First-principles data

Q: What does HSE06 give for Be on Si's site in diamond cubic Si in Fd-3m (in its lowest form at each charge) (remark: the spin is unsure; a charge isn't stable at this strain)?
A: The change in defect formation energy at +2% biaxial strain in the (001) plane, most favorable orientation, charge state 0 is 0 meV and the ΔE_form (-1% strain, uniaxial stress ∥ [110], q = 0, most stable orientation) is -55 meV.